With r2SCAN+rVV10, we obtain for rhombohedral AgScSe₂ in R3̄m a formation energy of -1.25 eV/atom.